Compound; Space group; System; Functional; Binding energy of one added H atom [eV]; Volume that one added H atom takes up [Å³]; Change of the cell's net moment with one H atom added [μB]
Nb2CAs MAX phase; P63/mmc; interstitial H; DFT-r2SCAN; -1.52; 1.8; 0.00
SrPd3; Pm-3m; H(i) defect; DFT-r2SCAN; 0.69; 4.2; 0.00